Computed values

r2SCAN+rVV10 run on a-SiO2 surface at a coverage of 4.1 OH/nm², band of the O-H stretch of OH bonded to Si (one mode per cell) at the reacting site before the step O-H* + O-MoCl4* → (O)2MoCl3* + HCl (earlier: MoCl5 binds at O-H and loses Cl as HCl), cell area 1.5 nm² (remark: not checked against measurements; one small patch, and a learned potential made the glass) finished: IR intensity per cell with the field normal to the surface = 63 km/mol
DFT-PBEsol run on H/Si(110) at 1 ML coverage (one H atop each surface Si), band of the symmetric Hf-Cl stretch of Cl bonded to Hf (one mode per cell) at the reacting site after the step Si-H* + HfCl4 → Si-HfCl3* + HCl, cell area 1.3 nm² (remark: not checked against measurements; the product may have lower forms) finished: IR intensity per cell with the field normal to the surface = 12 km/mol